Simulation summary

Crystal & Space group & Method & Mean atomic volume [Å^3/atom] \\
\hline
rhombohedral SnGeS2 & R-3m & DFT-PBE & 22.4 \\